DFT results

Within r2SCAN+D3(BJ), the point defect Sb_Si in SiH (space group No. 164) (1/18 substitution) is found to have an a of 3.916 angstrom, a unit cell dimension c of 4.942 angstrom, an average nearest-neighbor distance at the doped site of 1.714 angstrom and a relative change in mean atomic volume of 2.962 %.
a MgCd₂C₃N₆(010) slab (space group No. 12) (film thickness 10.3 Å) was studied in DFT (PBEsol), where its E_vac − E_VBM equals 5.05 eV.